First-principles data

When an ordered monolayer of the amine C8H19N (R-NH2 → RNH2*, R = octyl) on bare (0001)-oriented rhenium surface (packing density 5.08 molecules/nm², 1 per supercell) is calculated with rev-vdW-DF2 (remark: this kind of calculation missed its lab check), the monolayer height, measured from the uncoated surface's highest atom to the molecules' highest atom with H omitted is 11.3 Å.
We ran PBEsol ΔSCF on r²SCAN+rVV10 geometries on a surface Ru atom (bonded to 6 Al and 4 Ru, and to 2 C of the adsorbate; 0.2 Å above the adsorbate-free surface's top heavy atom; one of 2 alike) beside intact adsorbed RuCp2 on clean RuAl(110) surface (surface concentration Γ = 1.00 nm⁻²) (remark: its lab check passed, but had no case like this; partly dissociated, with a bond stretched by over 18%; at best metastable, as a reacted form is lower) and found that its ΔBE(Ru 3d5/2) vs. the substrate peak is 0.27 eV.
We ran binary-encounter-Bethe (BEB) theory on G0W0 levels//ωB97X-D3(BJ) on gaseous Ru(allyl)(cod) (name: (allyl)(1,5-cyclooctadiene)ruthenium) (remark: not checked against measurements) and found that its total electron-impact ionization cross section at 50 eV is 37.5 Å², its total electron-impact ionization cross section at 70 eV is 38.9 Å², its total electron-impact ionization cross section at 100 eV is 37.4 Å², its total electron-impact ionization cross section at 200 eV is 29.3 Å², its total electron-impact ionization cross section at 500 eV is 17.0 Å² and its total electron-impact ionization cross section at 1000 eV is 10.3 Å².
We ran PBEsol ΔSCF on r²SCAN geometries on Be on Ga's site next to interstitial F in wurtzite GaN (space group P63mc) (charge 0, atom: F with 1 N at 1.54 Å and 1 Be at 1.62 Å, part of the defect) (remark: such values missed their lab check, which had only other elements) and found that its F 1s BE shift referenced to the fluorine-on-nitrogen defect with charge +2 is -0.58 eV.
When carbon at the beryllium position in wurtzite beryllium monoxide (space group #186) (q = -2, C displaced from the lattice site on relaxation, similar to a vacancy–interstitial complex) is calculated with HSE06, the distance r(C–O) to the nearest O (counting atoms neighbouring C or its initial position) is 1.27 Å, the longitudinal spring constant between carbon and its nearest oxygen atom among the neighbors of its relaxed and initial positions is 59.5 eV/Å², the distance r(C–Be) to the nearest Be (counting atoms neighbouring C or its initial position) is 1.66 Å, the longitudinal spring constant between carbon and its nearest beryllium atom among the neighbors of its relaxed and initial positions is 15.8 eV/Å², the C–Be distance for the 2nd nearest Be atom among the neighbors of C and of its initial site is 1.69 Å and the C–Be bond-stretching force constant k (2nd closest Be among the neighbours of C and of its original site) is 14.1 eV/Å².
We ran r²SCAN+rVV10 on a top Sc atom (originally bonded to 6 F) carrying 1 PMe3 on ScF<sub>3</sub> (100) facet at its site of sixfold coordination (1.62 nm² supercell) (remark: a state may be metastable) and found that its q<sub>Bader</sub>(Sc) is 2.21 e, its total ligand charge by Bader partitioning is 0.19 e, its outward displacement Δz of the scandium atom is -0.20 Å, its shortest Sc–surface bond length is 1.96 Å and its N<sub>b</sub>(Sc–surface), remaining is 5.
We ran HSE06 on H interstitial in an amorphous In-Ta mixed oxide (In:Ta = 5:1 by moles of metal) (remark: a learned potential made the glass; not checked against measurements; the RPA puts such levels lower in energy; single trapped electrons weren't searched, and may be lower in hybrids) and found that its intersite standard deviation of the (+1/-1) level position (hydride centres only in the -1 state) is 0.20 eV.
When Pd (palladium) (space group #225) (under uniaxial tension along [111], all other stress components relaxed) is calculated with r²SCAN (remark: a lower, probably false magnetic state was set aside; past the first instability in r2SCAN), the true stress in tension at 22.5% strain is 22.2 GPa, the true stress in tension at 25% strain is 22.6 GPa, the true stress in tension at 27.5% strain is 22.7 GPa, the true stress in tension at 30% strain is 22.6 GPa, the true stress in tension at 32.5% strain is 22.4 GPa and the true stress in tension at 35% strain is 21.9 GPa.